Simulation summary

* BP (space group F-43m), 30° Shockley partial, Burgers vector 1/6⟨112⟩, line along ⟨110⟩, glide plane (111), core structure: glide set, with its core atoms paired along the line, dipole array with cores 15 Å apart: dielectric-dependent r2SCAN hybrid on r2SCAN geometries (remark: not checked against measurements) total energy per unit length of dislocation line, E_core + Eel + ESF, B/P core average 0.820 eV/Å
* ZnSe (zinc monoselenide) (space group No. 216), 30-degree Shockley partial, Burgers vector 1/6⟨112⟩, line along ⟨110⟩, glide plane (111), core structure: glide set, unreconstructed, dipole array with cores 19 Å apart: dielectric-dependent r2SCAN hybrid on r2SCAN geometries (remark: not checked against measurements) total energy per unit length of dislocation line, E_core + Eel + ESF, Se/Zn core average 0.319 eV/Å
* InN (indium mononitride) (space group No. 186), (0001) Shockley partial with b = 1/3⟨1-100⟩ and 90° character, 1/3⟨1-100⟩(0001) slip system, line direction ξ = ⟨11-20⟩, lowest-energy core of those found, dipole supercell with cores 12 Å apart: LAK on r2SCAN geometries (remark: not checked against measurements; the cell has little or no gap, so it may not be converged; a split core, whose energy depends on the cell) total energy per unit length of dislocation line, E_core + Eel + ESF, In/N core average 0.791 eV/Å
* Ge (germanium) (space group No. 227), undissociated 60° dislocation, Burgers vector 1/2⟨110⟩, line along ⟨110⟩, glide plane (111), core structure: glide set, with a 5/7 ring and its core atoms paired along the line, dipole array with cores 20 Å apart: HSE06 on r2SCAN geometries (remark: not checked against measurements; the cell has little or no gap, so it may not be converged) E/L (core + elastic) 0.944 eV/Å